Computed values

A (110) film of La$_3$Zn$_2$Al (thickness of about 13 Å, with substitution of the outermost Al by Ga) was studied in GGA-PBEsol, where its computed bandgap equals 0.00 eV.
tetragonal UCuPO (P4/nmm) was studied in LDA+U, where its computed bandgap equals 0.00 eV.